DFT results

crystal	space group	system	functional	E<sub>g</sub> (r2SCAN starting point of G0W0) [eV]
FeGaRh2O6	R3	start: r²SCAN	DFT (r2SCAN)	1.14